Computed values

Crystal & Symmetry & System & Functional & Result & expt. \\
\hline
rhombohedral KNbO₃ & R3m & uniaxial strain ε = -2.4% along [112̄0] & DFT-PBE & lattice constant c 7.092 Å; crystal density 4.464 g/cc; average nearest-neighbor distance ⟨d_NN⟩ 2.067 Å; longest O–neighbour distance in the first coordination sphere 1.938 Å & unstrained KNbO3 (Amm2): density = 4.64 g/cm³ (298 K) \\
open-framework Si (Si24) & Cmcm & -1.2% uniaxial strain along [010] & vdW-DF-C09 & hole eff. mass (directional harmonic avg.) 0.297 m0 & unstrained Si (Fd-3m): hole mass = 0.49 m_e (300 K) \\
rhombohedral InGaSe₂ & R3m & in the unit cell of InGaS₂ & PBE+D3(BJ) & lowest Γ-point phonon frequency excluding acoustic modes (imaginary reported as negative) 47.75 1/cm & - \\
orthorhombic MnTe & Cmcm & uniaxial strain ε = -3% along [010] & DFT-PBEsol & longest Mn–neighbour distance in the first coordination sphere 2.937 Å; average lateral strain 1.539 % & - \\